* AgTiF6 in P-1: vdW-DF net spin moment 0.12 μB per atom